We ran r²SCAN-L on Au$_4$BSi in C2/m and found that its N(E) within ~0.2 eV of E$_F$ is 0.281 states/eV per atom.
We ran DFT-PBEsol on Ti3Co3IrAl in C2221 and found that its average volume per atom is 13.0 A^3/atom.